Simulation summary

At the r2SCAN level, Al and Zn on each other's sites in ZnAlAsSe in R3m (charge: 0) shows an E_f (close antisite pair) of 0.51 eV. At the r2SCAN level, Ru/Ta site exchange in TaRuSi (tantalum ruthenium silicide) in Ima2, #46 (charge: 0) shows an E_f (close antisite pair) of 0.89 eV. At the r2SCAN level, Hf/Ni site exchange in Hf₂Ni₁₂P₇ (hafnium nickel phosphide) in P6̄, #174 (charge: 0) shows an E_f (close antisite pair) of 1.75 eV. At the r2SCAN+rVV10 level, Cd/Zn site exchange in CdZn₃Te₄ (cadmium zinc telluride) in P4̄3m, #215 (charge: 0) shows an E_f (close antisite pair) of -0.06 eV. At the r2SCAN+rVV10 level, Sn/Sr site exchange in Sr₃Sn₅S₁₂ (strontium tin sulfide) in Ia3̄d, #230 (charge: 0) shows an E_f (close antisite pair) of 0.53 eV. According to r2SCAN, Al/Mg site exchange in normal spinel magnesium aluminium oxide (charge: 0) has an E_f (close antisite pair) of 0.47 eV. At the r2SCAN level, Mn and Zn on each other's sites in Mn3ZnC in Pm-3m (charge: 0) shows an E_f (close antisite pair) of 1.30 eV. According to r2SCAN, Ni/Zr site exchange in Zr₄NiP (zirconium nickel phosphide) in P4/mcc, #124 (charge: 0) has an E_f (close antisite pair) of 2.51 eV. According to r2SCAN, Ta/Zn site exchange in zinc tantalate (ZnTa₂O₆) in P4₂/mnm, #136 (charge: 0) has an E_f (close antisite pair) of 0.83 eV. According to r2SCAN, Ge/Zn site exchange in Zn₂Ge₃O₈ in C2/m, #12 (charge: 0) has an E_f (close antisite pair) of 1.58 eV. At the r2SCAN+rVV10 level, La and Se on each other's sites in La3Se4 in I-43d (charge: 0) shows an E_f (close antisite pair) of 6.01 eV. According to r2SCAN, Ge/Y site exchange in Y₅Ge₂O₁₂ in C2/m, #12 (charge: 0) has an E_f (close antisite pair) of 2.62 eV.